First-principles data

Crystal  Symmetry  System  Theory  Result
Ba5P4  Pnma, orthorhombic  +1.6% uniaxial strain parallel to [001]  PBEsol  maximum distance from Ba to its first-shell neighbors 4.021 angstrom; ⟨ε_⊥⟩ -0.375 %
Ti3SrBa2O9  Pm, monoclinic  under biaxial strain of -1.2% in the (001) plane  r²SCAN  maximum distance from Ba to its first-shell neighbors 2.934 angstrom; strain perpendicular to the (001) plane 1.762 %